TiPdAl (space group P63/mmc), (10-10) surface, 3.8 Å film
functional: HSE06
workfunction: 4.50 eV

La3Ni2Si3 (space group Cmcm), (001) surface, 7.6 Å film
functional: r2SCAN
workfunction: 3.77 eV

VPd6Cu5 (space group Cmmm), (010) surface, 17.5 Å film
functional: PBEsol
workfunction: 4.80 eV

Hf6N5(110) (space group No. 12), t_film = 4.6 Å
functional: HSE06
workfunction: 3.57 eV

La2PtSn2 (space group C2/m), (010) surface, 7.0 Å film
functional: PBEsol
workfunction: 3.54 eV

Al2B2P3Sb(11-20) (space group No. 160), t_film = 5.5 Å
functional: LDA
workfunction: 5.10 eV

La2Sc2Ge2N(100) (space group No. 139), t_film = 8.7 Å
functional: r2SCAN
workfunction: 2.87 eV

ZnBr2, neutral vacant Br site (VBr) in a sheet, calculated in a cell of 36 atoms
functional: LDA
remark: doubtful
workfunction: 3.80 eV

YScCu2(110) (space group No. 123), t_film = 9.4 Å
functional: LDA
workfunction: 2.79 eV

Rh8Pt, (110)-oriented slab, ~11 Å thick ({100} of the parent cubic lattice), outermost Rh replaced by Co
functional: HSE06
remark: doubtful
workfunction: 3.71 eV

Hf2Ta3VC6(100) (space group No. 12), t_film = 14.1 Å
functional: HSE06
workfunction: 3.36 eV

Zr3PtNi2Zn3(10-10) (space group No. 189), t_film = 6.0 Å
functional: r2SCAN
workfunction: 3.61 eV

AuAl(100) (space group No. 140), t_film = 13.1 Å
functional: PBEsol
workfunction: 4.22 eV

Pd2Te, (001)-oriented slab, ~12 Å thick
functional: HSE06
workfunction: 4.43 eV

Mn2Pt5Zn, (100) film, about 8 Å thick ({110} on the underlying cubic axes), with Fe for the outermost Mn
functional: BEEF-vdW
workfunction: 4.95 eV

Ti5In2Bi (space group I4/mmm), (100) surface, 10.4 Å film
functional: HSE06
workfunction: 4.11 eV

YAgAl4Ge2(11-20) (space group No. 166), t_film = 8.4 Å
functional: PBEsol
workfunction: 4.23 eV

Ag8In(100) (space group No. 139), t_film = 13.0 Å
functional: HSE06
remark: doubtful
workfunction: 4.04 eV

SrCoRuGe2(100) (space group No. 119), t_film = 4.1 Å
functional: PBEsol+SOC
workfunction: 3.77 eV

Mn3Fe(10-11) (space group No. 194), t_film = 11.5 Å
functional: optB86b-vdW
workfunction: 4.73 eV

CoPtNi2Al2(110) (space group No. 99), t_film = 4.0 Å
functional: HSE06
remark: doubtful
workfunction: 4.71 eV

BaIr2Sn2(100) (space group No. 129), t_film = 9.1 Å
functional: r2SCAN+D3(BJ)-ATM
workfunction: 3.60 eV

MgCuSb (space group P63mc), (10-10) surface, 3.7 Å film
functional: r2SCAN+SOC
workfunction: 4.48 eV

Ta5Co(100) (space group No. 12), t_film = 14.4 Å
functional: r2SCAN
workfunction: 4.04 eV